Computed values

[TASK] H_i near the a-HfO2/a-Al2O3 interface, d = 1.4 Å from interface 2 into a-Al2O3, bonding: 1 O (q = +1), 2 Hf (q = -1) (remark: one site in one model; a metastable level in HSE06; the H stays a proton, with its electrons on the stack's own atoms; the same calculation in HSE06 missed its lab check): transition level above valence band of amorphous HfO2 (+1/0) = 4.43 eV
[HSE06 hybrid DFT] oxygen vacancy near the a-HfO2/a-InGaZnO4 interface, site with 1 Ga and 3 In neighbors in amorphous InGaZnO4, 4.1 Å away from interface 2 (remark: one site in one model; one charge is only metastable; the glass itself may hold the carrier; the defect moves or rebonds away from this site; a nearby site is lower; a lower state of another sort isn't counted; a lower structure may be missing; this method missed its lab check): transition level above valence band of amorphous HfO2 (+2/0) = 2.44 eV, transition level below conduction band of amorphous HfO2 (+2/0) = 3.11 eV
[TASK] oxygen vacancy near the a-HfO2/a-SiO2 interface, depth in a-HfO2 = 0.3 Å, relative to interface 1 (remark: one site in one model; a metastable level in HSE06; a lower structure may be missing; the same calculation in HSE06 missed its lab check): transition level above valence band of amorphous HfO2 (+2/+1) = 3.81 eV